r2SCAN gives AgLuSe₂ (P2₁2₁2₁) (at 300 kelvin) a lattice contribution to the thermal conductivity parallel to a of 0.85 W/mK, a κL along b of 0.76 W/mK and a lattice thermal conductivity along [001] of 0.91 W/mK.